formula, symmetry, system, theory, remark, result
Mg4Zn4S7Se, "Pm, monoclinic", "neutral vacant Zn site (site 3 of 4), periodic cell with 32 atoms", r2SCAN+D4, -, net spin moment of the cell 2 μB; largest spin moment on one atom 0.356 μB
La3CrAlS7, P63, "neutral La vacancy, 24-atom cell", r2SCAN+rVV10, -, net spin moment of the cell 5.007 μB; largest spin moment on one atom 2.801 μB
WMo3S4Se4, "P-6m2, hexagonal", "neutral Se-on-Mo antisite defect (next to 6 S), periodic cell with 36 atoms", DFT (LDA), doubtful, net spin moment of the cell 0.004 μB; largest spin moment on one atom 0.001 μB
TiCrAs, "P-62m, hexagonal", "Al substituting for As (next to 6 Cr and 3 Ti), on 1 of 9 sublattice sites", DFT-HSE06, doubtful, net spin moment of the cell 5.599 μB
Mg3Nb6O11, "P-3m1, trigonal", "Br substituting for O (next to 1 Mg and 3 Nb), on 1 of 22 sublattice sites", optB86b-vdW, doubtful, net spin moment of the cell 0.077 μB; largest spin moment on one atom 0.014 μB
Cu2ZnSiS4, "Pmn2_1, orthorhombic", "As substituting for S (site 1 of 3), on 1 of 16 sublattice sites", DFT-r2SCAN, -, net spin moment of the cell 0.991 μB; largest spin moment on one atom 0.179 μB
mazorite (Ba3P2O8), -, "Si substituting for P, on 1 of 8 sublattice sites", DFT (LDA), -, net spin moment of the cell 1 μB; largest spin moment on one atom 0.240 μB
RbK2H2F, "I4/mmm, tetragonal", "neutral vacant H site, periodic cell with 30 atoms", DFT-PBEsol, -, net spin moment of the cell 1 μB; largest spin moment on one atom 0.019 μB
Y4Sc3InN8, R3m, "neutral Y vacancy (site 4 of 4), 48-atom cell", DD-RSH-CAM, "doubtful: the moment doesn't fit the electron count, so bands are partly filled on this k-mesh", net spin moment of the cell 2.556 μB; largest spin moment on one atom 0.512 μB
TiPt4Se8Te2, "P3m1, trigonal", "neutral Cu in an interstitial position, periodic cell with 45 atoms", HSE06+D3(BJ), -, net spin moment of the cell 0.999 μB; largest spin moment on one atom 0.381 μB
monoclinic GaTe, C2/m, "Hg substituting for Ga (site 1 of 3), 1 in 18", DFT (LDA), doubtful, net spin moment of the cell 0.000 μB; largest spin moment on one atom 0.000 μB
Lu4Zr3O12, "P-1, triclinic", "neutral vacant Zr site (site 1 of 2), periodic cell with 38 atoms", r2SCAN+D3(BJ)-ATM, -, net spin moment of the cell 4 μB; largest spin moment on one atom 0.784 μB
Rb2PdF2Cl2, "Pmm2, orthorhombic", "neutral vacant Cl site, periodic cell with 28 atoms", optPBE-vdW, -, net spin moment of the cell 0.999 μB; largest spin moment on one atom 0.687 μB
chalcopyrite AgAlTe2, -, "Ti substituting for Al, with 25% titanium", MGGAC, -, net spin moment of the cell 1.016 μB; largest spin moment on one atom 0.970 μB
Fe4Co4PtNi, "P4mm, tetragonal", "Mo substituting for Fe (site 1 of 4), on 1 of 16 sublattice sites", DFT-PBEsol, doubtful, net spin moment of the cell 71.17 μB
Ta2O5, Pmmn, "In substituting for Ta, 25% In", DFT-PBEsol, "doubtful: the moment doesn't fit the electron count, so bands are partly filled on this k-mesh", net spin moment of the cell 1.48 μB; largest spin moment on one atom 0.729 μB
trirutile NiTa2O6, -, "Mg substituting for Ta, on 1 of 8 sublattice sites", GAM, "doubtful: the moment doesn't fit the electron count, so bands are partly filled on this k-mesh", net spin moment of the cell 5.324 μB; largest spin moment on one atom 1.587 μB
GaBAs2, P3m1, "neutral As vacancy (next to 1 B and 3 Ga), 36-atom cell", DFT-PBEsol, doubtful, net spin moment of the cell 0.250 μB; largest spin moment on one atom 0.111 μB
InAl5Sb6, "Pm, monoclinic", "Ti substituting for Al (site 3 of 5), on 1 of 10 sublattice sites", SOGGA11, -, net spin moment of the cell 1 μB; largest spin moment on one atom 0.803 μB
Cr2Se2ClI, "Pmm2, orthorhombic", "Br substituting for I, on 1 of 4 sublattice sites", DFT (LDA), -, net spin moment of the cell 24 μB; largest spin moment on one atom 2.989 μB
Ga4AlN3P2, "C2, monoclinic", "Zn substituting for Ga (4-fold site), on 1 of 12 sublattice sites", DFT-r2SCAN, -, net spin moment of the cell 1 μB; largest spin moment on one atom 0.242 μB
Sc5In3N8, "Fmm2, orthorhombic", "neutral vacant Sc site (site 4 of 4), periodic cell with 32 atoms", OFR2, "doubtful: the moment doesn't fit the electron count, so bands are partly filled on this k-mesh", net spin moment of the cell 2.035 μB; largest spin moment on one atom 0.168 μB
columbite TiO2, -, "As substituting for O, on 1 of 32 sublattice sites", MS2, -, net spin moment of the cell 1 μB; largest spin moment on one atom 0.461 μB
TiIrRhIn, "I-4m2, tetragonal", "Mo substituting for Ti, on 1 of 8 sublattice sites", DFT-HSE06, doubtful, net spin moment of the cell 1.214 μB
ZnAl2Se3Te, "P1, triclinic", "Ag substituting for Zn, on 1 of 5 sublattice sites", rMS-RPBEl, -, net spin moment of the cell 0.998 μB; largest spin moment on one atom 0.245 μB
Li4Mg2SiGe, Cmm2, "P substituting for Si, 1 in 4", r2SCAN+D3(BJ)-ATM, "doubtful: the moment doesn't fit the electron count, so bands are partly filled on this k-mesh", net spin moment of the cell 0.778 μB; largest spin moment on one atom 0.031 μB
Al4P2AsSb, "Amm2, orthorhombic", "neutral Al-on-Sb antisite defect, periodic cell with 32 atoms", r2SCAN+D3(BJ), doubtful, net spin moment of the cell 0.147 μB; largest spin moment on one atom 0.015 μB
chalcopyrite MgSiAs2, I-42d, "Sn substituting for As, 12.5% Sn", DFT-r2SCAN, -, net spin moment of the cell 1 μB; largest spin moment on one atom 0.207 μB
SiO2, P21, "Pd substituting for Si (site 2 of 2), 1 in 16", SCAN+rVV10, -, net spin moment of the cell 2 μB; largest spin moment on one atom 0.874 μB
Cd5Se3Te2, "Cm, monoclinic", "P substituting for Te (site 1 of 2), on 1 of 6 sublattice sites", r2SCAN+D4, doubtful, net spin moment of the cell 0.402 μB; largest spin moment on one atom 0.065 μB
rutile GeO2, -, "B substituting for Ge, with 12.5% boron", DFT-r2SCAN, -, net spin moment of the cell 0.969 μB; largest spin moment on one atom 0.239 μB
wadsleyite (Mg2SiO4), -, "Sb substituting for Si, on 1 of 4 sublattice sites", DFT-r2SCAN, -, net spin moment of the cell 1 μB; largest spin moment on one atom 0.214 μB